Calculated properties

In experiments on CdSe (P63mc), the Poisson's ratio is 0.37, the longitudinal speed of sound is 3.57 km/s (single crystal, low temperature, resonant Brillouin scattering), the transverse speed of sound is 1.54 km/s (single crystal, 300 K, piezoelectrically active shear mode) and the Debye temperature is 181 K. According to DFT-PBEsol, cubic cadmium(II) selenide in F-43m has a VRH Poisson's ratio of 0.366, a polycrystalline longitudinal sound velocity of 3.597 km s⁻¹, a polycrystalline shear wave velocity of 1.651 km s⁻¹ and an elastic Debye temperature θD of 182.0 K.